Computed values

[r²SCAN with the gap of HSE06, with independent particles] MgAs₂Se₄ (space group No. 12): maximum refractive index over all polarization directions at a wavelength of 1310 nm = 3.45
[r²SCAN with the gap of HSE06, with independent particles] NaCu3Re6Te3S8 (space group R-3c): maximum refractive index over all polarization directions at a wavelength of 1310 nm = 3.12
[r²SCAN with the gap of HSE06, with independent particles] Li₃Sc₃Mo₄S₁₄ (space group No. 1): maximum refractive index over all polarization directions at a wavelength of 1310 nm = 3.13